Q: What does r²SCAN give for ordered Mg$_{0.5}$Cd$_{0.5}$Se$_{0.75}$S$_{0.25}$ (space group Imm2, no. 44)?
A: The ΔH$_{f}$ is -1.08 eV per atom.

Task: estimate the r²SCAN result for Al$_{2}$Cs$_{2}$P$_{2}$S (space group C2/m, no. 12) (+2% biaxial strain in the (001) plane, other dimensions held) (remark: without LO-TO splitting).
Answer: highest optical phonon frequency at Γ 418 cm^-1